Compound; Case; Method; A_iso(¹³C) [MHz]; Anisotropic ¹³C HFC A_aniso (A∥ = A_iso + 2A_aniso) [MHz]; Site spin magnetisation (Voronoi-cell integration) [electrons]
4H-SiC; vacancy–vacancy defect pair (V_Si–V_C), 4H polytype, charge -3, spin 1/2, on the hexagonal site of C and the quasi-cubic site of Si, about Cs symmetry, nucleus: C with 4 Si at 1.87 to 1.90 Å, 4.82 Å from the atom with the most spin, mean of 2 alike; PBEsol on HSE06 geometries; 25.0; 2.80; 0.033